Simulation summary

WCl$_5$/r-TiO$_2$(110) (clean), coverage 0.87 per nm², intact by r2SCAN+rVV10 (remark: the gap nearly closes, so it's sensitive to the cell and method; at best metastable, as a reacted form is lower in r2SCAN+rVV10) → length of the shortest adsorbate-to-surface W-O bond 1.90 angstrom, maximum change in W–Cl bond length upon adsorption 0.094 angstrom